Simulation summary

Crystal & Symmetry & Case & Functional & Density of electronic states g(E) within roughly 0.2 eV on either side of the Fermi level [states/eV per atom] & Spin polarisation in the vicinity of the Fermi level [%] & Largest atomic spin magnetic moment [μ_B] \\
\hline
(110) Cu$_{4}$Co$_{3}$ surface & Imm2, #44 & thickness t = 10.1 Å & BLYP & 0.934 & -66.37 & 1.653 \\